## rhombohedral Lu6TeO12 (R-3)
DFT (PBEsol) results
atomic volume: 12.8 Å3/atom

## monoclinic Mn13Co2 (C2/m)
PBEsol+DMFT results
maximum long-time d-shell magnetic moment in the paramagnetic phase: 0.807 μB
largest unscreened (instantaneous) d-shell local moment: 2.192 μB
mass enhancement m*/m: 1.849

## orthorhombic Pb2STe (Amm2)
rev-vdW-DF2 results
atomic volume: 30.1 Å3/atom

## orthorhombic WTe3 (Cmcm), +1.8% shear strain between [001] and [100]
BEEF-vdW results
electronic density of states near the Fermi level (within about 0.2 eV): 0.406 states/eV per atom
total energy per atom referenced to zero strain: 1.429 meV atom⁻¹
shear stress component: 0.941 GPa

## monoclinic AlGa3Sn4Se4 (Pm)
BEEF-vdW results
remark: doubtful: it includes the strain energy of another functional's geometry
ΔH_f: -0.24 eV/atom

## trigonal NbCrSi3C5 (P3m1)
vdW-DF-C09 results
net spin moment: 0.14 μB/atom

## cubic Sc2GeO4 (Fd-3m)
hybrid DFT (HSE06) results
ΔH_f: -2.82 eV/atom

## tetragonal Pt6SiSb (P4/mmm)
DFT (r2SCAN) results
atomic volume: 15.7 Å3/atom